Crystal	Case	Theory	Remark	ΔE_rxn per atom removed (overall reaction) [eV]
(0001) surface of fluorinated α-Al2O3, 15.3 F atoms/nm²	reaction Al* + 3 F* + 2 HBr(g) → Al vacancy + AlFBr2(g) + 2 HF(g) at a top Al atom (originally bonded to 3 O and 3 F), 1.37 nm² cell	HSE06-D3(BJ)//r2SCAN+rVV10	r2SCAN+rVV10 missed its lab check on which materials etch	4.87